First-principles data

## dissociative attachment process e + VO₂Br → Br⁻ + VO₂ in the gas phase
ωB97M-V//ωB97X-D3(BJ) results
remark: not checked against measurements; unsure, as CCSD(T) disagrees
thermochemical threshold energy at 0 K: 0.16 eV

## Si + Sn system (two neutral atoms in free space), lowest state found, φ defined by V(r) = (Z_1Z_2e²/4πε_0r)φ(r)
scalar-relativistic r2SCAN results
remark: not checked against measurements
screening function (0.25 Å apart): 0.187
screening function (0.3 Å apart): 0.149
screening function (0.35 Å apart): 0.121
screening function (0.4 Å apart): 0.0975
screening function (0.5 Å apart): 0.0650
screening function (0.6 Å apart): 0.0457

## reaction Ru(PhEt)(chd)* → Ru(cyclo[C(CHCH3)CHCHCHCHCH])(chd)* + H* on Ru(0001) precovered with 5.0 H per nm², 1.59 nm² cell, PhEt: ethylbenzene, chd: 1,3-cyclohexadiene
rev-vdW-DF2 results
remark: this method missed its lab check on clean surfaces' barriers; the search may have missed a lower arrangement of the layer; any barrier to entering the layer is left out
energy of the transition state relative to the gas-phase reactant: -1.55 eV

## the gas-phase dissociative ionization e⁻ + CH3CHF → C2H3F⁺ + H + 2 e⁻, parent molecule: 1-fluoroethyl radical
B2GP-PLYP-D3(BJ)//ωB97X-D3(BJ) results
remark: not checked against measurements
thermochemical threshold energy at 0 K: 11.67 eV

## SnS-type SnTe monolayer, unpolarized state clamped to the polar lattice, -4% equibiaxial strain
LDA results
remark: not checked against measurements; it has no polar well
energy relative to the polar form: 0.00 meV per 4-atom cell

## interstitial O₂ in amorphous InGaZnO_x (In:Ga:Zn = 4:1:1), located by a void, where at net charge 0 it sits as triplet molecular O₂, one end forming a 2.33 Å Zn–O bond and the other O free of metal bonds
DD-PBE0 results
remark: a learned potential made the glass; not checked against measurements, and a related check on crystals missed; one site in one model
effective correlation energy U: -0.14 eV

## intermediate of the gas-phase ligand exchange Ru(EtCp)2 + Al(CH3)3 → Ru(EtCp)(CH3) + Al(EtCp)(CH3)2, S = 0, new bonds formed and old bonds not yet broken
ωB97X-D3(BJ) results
Al-C distance (bond that the reaction forms): 2.21 Å
Al-C Mayer bond order (bond that the reaction forms): 0.65

## non-polar orthorhombic (Pbcn) HfO2 with Zr on 50% of the cation sites, with the dopants filling adjacent cation planes in turn, normal to the polar phase's c axis, relaxed lattice, Hf₁₆Zr₁₆O₆₄ simulation cell
HSE06 on r2SCAN+rVV10 geometries results
calculated band gap (counting any defect levels): 6.26 eV

## gas-phase ion-pair dissociation e⁻ + IrClBr₃ → IrClBr₂⁺ + Br⁻ + e⁻
CCSD(T)//ωB97X-D3(BJ) results
remark: not checked against measurements; a ground state's spin is unsure
thermochemical threshold energy at 0 K: 7.76 eV

## reaction Ti(C2H4)CpCl2* → TiCpCl2* + C2H4* on Al-terminated γ-TiAl(110)
harmonic transition-state theory on RPBE//rev-vdW-DF2 results
log10 of the forward rate constant in s⁻¹ (200 °C): 10.4
log10 of the forward rate constant in s⁻¹ (300 °C): 10.9
log10 of the forward rate constant in s⁻¹ (400 °C): 11.3

## tetragonal polymorph of Hf₀.₅Zr₀.₅O₂ (P42/nmc) with 12.5% of its cation sites taken by Sc and 12.5% by Nb, σ = 0, single SQS configuration, Hf₁₂Zr₁₂Sc₄Nb₄O₆₄
HSE06 results
remark: not checked against measurements; the tetragonal cell is distorted, and is tetragonal only on average
mean optical permittivity: 4.64

## amorphous HfO2 with 6.7 OH per nm², reaction O-H* + hexyne → O-(hexyne·H)* (hexyne = 3-hexyne), 1.19 nm² cell, gas at 10 Pa
transition-state theory on r2SCAN+rVV10 results
remark: this method missed its lab check on sticking probabilities; a lower path may exist; one patch of a glass that a learned potential made
Arrhenius activation energy of the reaction from the adsorbed state (250 °C): 1.69 eV
log10 of the prefactor of the reaction from the adsorbed state in s⁻¹ (250 °C): 10.8
log10 of the rate constant of the reaction from the adsorbed state in s⁻¹ (250 °C): -5.5
log10 of the reverse rate constant in s⁻¹ (250 °C): -12.8
log10 of the reaction probability per collision (250 °C): -14.3

## fluorosilicate glass (SiOF) with 7% F (modelled as Si36F8O68), reaction Si-O + H2O → Si-OH + H-O of one molecule with one Si-O bond, at one 1.62 Å bond picked for a low transition state, with the attacked Si bonded to 1 F and 3 O, and the leaving O to 2 Si at an angle of 135° to the bond
rev-vdW-DF2 on r2SCAN+rVV10 geometries results
remark: not checked against measurements; the glass is a bond-switching model
energy of the molecule beside the bond before it reacts (relative to the free gas and the empty glass): -0.33 eV

## Ge:Hf₀.₅Zr₀.₅O₂ in the antipolar Pbca phase, 6.25 cation% Ge, film constrained in plane to the (001) net of the polar phase, biaxially strained by -3%, own lowest-energy orientation, alloy modeled by one Hf₁₅Zr₁₅Ge₂O₆₄ SQS
LDA results
remark: not checked against measurements
shortest edge of the pseudocubic cell: 4.827 Å
middle edge of the pseudocubic cell: 5.058 Å
longest edge of the pseudocubic cell: 5.203 Å

## the aqueous equilibrium [YCl(H2O)7]²⁺ ⇌ [YCl(OH)(H2O)6]⁺ + H⁺
r2SCAN-D4/SMD//B3LYP-D4 with 12 explicit outer waters results
remark: the same calculation in ωB97M-V/SMD missed its lab check; the method's mean absolute error on like measurements is 2.6 log units; a species may have a lower form
pKa at 25 °C: 6.4

## gas-phase reaction MoO(OiPr)4 → Mo(O)H(OiPr)3 + Me2CO
PBE0-D3(BJ) results
remark: not checked against measurements
reaction enthalpy at 298 K: 129.9 kJ/mol
reaction entropy at 298 K and 1 bar: 211 J/(mol K)

## the gas-phase reaction HfCp(OEt)3 → HfCp(OEt)2 + OEt
a collision-limit estimate on r2SCAN-D4//PBE0-D3(BJ) results
remark: not checked against measurements
log10 of an upper bound on the high-pressure rate constant in s⁻¹ (200 °C): -28.8
log10 of an upper bound on the high-pressure rate constant in s⁻¹ (300 °C): -20.2
log10 of an upper bound on the high-pressure rate constant in s⁻¹ (400 °C): -14.2

## the reaction Al(CH3CH(CH2)CH3)2(dmap)* → Al(CH3CH(CH2)CH3)(dmap)* + CH3CH(CH2)CH3* on Al-terminated θ-CuAl2(001), dmap: 1-dimethylamino-2-propoxide
r2SCAN+rVV10//rev-vdW-DF2 results
remark: this method puts whole depositions too far uphill
reaction energy (each species adsorbed separately): -0.38 eV

## non-crystalline In-Ga oxide of metal composition In:Ga = 1:1, Ga atom (bonded to 4 O; 3.69 Å from the defect) at an O vacancy (charge 0; the missing O was bonded to 2 In and 1 Ga; nearest metals In at 1.6 Å, In at 1.8 Å, Ga at 2.2 Å, Ga at 3.6 Å and Ga at 3.7 Å)
HSE06 on r2SCAN geometries results
remark: such values missed their lab check; a learned potential made the glass
quadrupole coupling C_Q of ⁷¹Ga: 23.3 MHz

## MgO with the sodium chloride structure, stress-free, space group Fm-3m, pseudocubic axes a ≤ b ≤ c
PBEsol results
remark: the same calculation in r2SCAN+rVV10 missed its lab check
soft-mode frequency along a: 391 cm-1
soft-mode frequency along b: 391 cm-1
soft-mode frequency along c: 391 cm-1
soft-mode share of the ionic permittivity along a: 1
soft-mode share of the ionic permittivity along b: 1
soft-mode share of the ionic permittivity along c: 1

## reaction Ir(CH₂CHCH₂)₃* → Ir(CH₂CHCH₂)₂* + CH₂CHCH₂* on Si-terminated IrSi(011) (axes b < a < c)
harmonic transition-state theory on r2SCAN+rVV10//rev-vdW-DF2 results
remark: the same calculation in rev-vdW-DF2 missed its lab check on barriers; the barrier may be far too high, as the path may not begin at the reactant's lowest pose; DFT didn't follow the whole path
log10 of the forward rate constant in s⁻¹ (200 °C): 5.3
log10 of the forward rate constant in s⁻¹ (300 °C): 6.6
log10 of the forward rate constant in s⁻¹ (400 °C): 7.5
log10 of the backward rate constant in s⁻¹ (300 °C, per site at unit coverages): -12.2
log10 of the reaction probability per collision from the gas (300 °C): 0.0

## midpoint of the γ-line for 1/6[112̄] slip on (111) in a disordered fcc Al₀.₉₁₇Si₀.₀₈₃ solid solution, no segregation
RPBE on r2SCAN geometries results
remark: not checked against measurements
generalized stacking fault energy: 120 mJ/m²

## the aqueous cleavage of the Si-C bond of Si(OH)3-CH2Cl (a cluster model of a low-k film, as made or after a plasma) by water, 3 further explicit waters, in pure water, associative path
PBE0-D3(BJ)/SMD//B3LYP-D4 results
remark: this method missed its lab check; in ωB97M-V/SMD it lies below a neighboring minimum, so is no barrier from that side
Gibbs energy of the first transition state relative to the separated reactants (Si-O forms, 25 °C): 58.1 kJ/mol

## Co(CO)₃(NO) adsorbed on Si-terminated CoSi₂(111) precovered with 2.7 O per nm², cell cross-section 1.12 nm^2
r2SCAN+rVV10//rev-vdW-DF2 results
remark: the same calculation in rev-vdW-DF2 missed its lab check on clean surfaces; the surface itself rearranges
adsorption energy (negative if bound): -0.61 eV
change in adsorption energy from the clean surface (positive if weaker): -0.15 eV

## gas-phase dissociative ionization e⁻ + ZrCl3(NHMe) → ZrCl2(NHMe)⁺ + Cl + 2 e⁻
B2GP-PLYP-D3(BJ)//ωB97X-D3(BJ) results
remark: not checked against measurements
thermochemical threshold energy at 0 K: 11.93 eV

## inward diffusion of H at the ferromagnetic Ni(111) surface, H coverage 2.1 atoms/nm², from the most stable subsurface site up to 2.15 Å deep to the most stable site at 2.15–4.3 Å depth, tunneling neglected
rev-vdW-DF2 + harmonic transition-state theory results
log10 of the rate constant in s⁻¹ (200 °C): 7.1
log10 of the rate constant in s⁻¹ (300 °C): 8.1
log10 of the rate constant in s⁻¹ (400 °C): 8.9

## TiN(100) + 16.8 F/nm² (adsorbed on the bare surface), 0.71 nm^2 surface supercell
r2SCAN+rVV10 results
remark: a rebuilt layer, which a real surface needn't reach; from a provisional projection; the slab may be too thin
mean F-Ti ICOHP (added F bonded to 2 Ti, with at least one of those over 0.6 Å above it): -3.50 eV
mean F-Ti bond order ICOBI (added F bonded to 2 Ti, with at least one of those over 0.6 Å above it): 0.39

## amorphous InGaZnO₄ cooled from the melt at 3 K/ps, O atom (bonded to 1 In and 2 Ga; 2.52 Å from the defect) at an O vacancy holding two H (charge +2; as one H on metal and a hydroxyl; the missing O was bonded to 2 In and 1 Ga; nearest metals Ga at 1.9 Å, In at 2.0 Å, In at 2.3 Å, Ga at 3.3 Å and Zn at 3.6 Å)
HSE06 on r2SCAN geometries results
remark: such values missed their lab check; a learned potential made the glass
quadrupole coupling C_Q of ¹⁷O: 5.67 MHz

## amorphous TiO2 with 4.1 OH per nm², reaction HfCp(NMe2)3 → Hf(C5H5)(NMe2)2* + NMe2* (HfCp(NMe2)3 = (cyclopentadienyl)tris(dimethylamido)hafnium), 1.46 nm² cell
optB88-vdW//r2SCAN+rVV10 results
remark: not checked against measurements; one patch of a glass that a learned potential made
reaction energy (from the separated reactants to the adsorbed products): -2.12 eV

## free-standing α-Al₂O₃(0001) slab (corundum, R3̄c) with 8 cation layers, indices referred to a 4.8 × 4.8 × 13.0 Å cell, 1 O adsorbed as peroxide per 20 Å² surface cell on each side
r2SCAN+rVV10 results
remark: not checked against measurements
surface stress along the cell's 4.75 Å edge (positive if tensile): -3.37 N/m
surface stress perpendicular to the cell's 4.75 Å edge (positive if tensile): -2.70 N/m
magnitude of the shear surface stress along the cell's 4.75 Å edge: 0.37 N/m

## mono-H-terminated Si(100)-(2×1) (one H bonded to each dimer atom), etch step (*Ge)2(*SiH)SiH + HCl(g) → (*Ge)2SiHCl + *SiH2 (HCl breaking the Si-Si dimer bond; Ge in place of two of the site's Si neighbours), 1.18 nm^2 surface supercell
ωB97M-V//r2SCAN+rVV10 with a CCSD(T) cluster correction results
remark: r2SCAN+rVV10 missed its lab check on barriers
activation barrier (from the adsorbed state): 1.58 eV
transition-state energy (relative to the separated reactants): 1.43 eV
reverse barrier: 2.38 eV
overall barrier (largest rise from any state to a later one): 1.58 eV

## amorphous 4:2:3 indium-gallium-zinc oxide, In atom (neighbours O at 2.06, 2.12, 2.14, 2.14 and 2.17 Å; nearest metal Ga at 2.87 Å; 2.61 Å from the defect) at interstitial H (charge +1; as a hydroxyl; nearest metals Zn at 2.5 Å, In at 2.6 Å, In at 2.9 Å, In at 3.1 Å and Ga at 3.2 Å)
r²SCAN results
remark: such values missed their lab check, which had only other elements; a learned potential made the glass
quadrupole coupling C_Q of ¹¹⁵In: 273 MHz
field-gradient asymmetry η: 0.54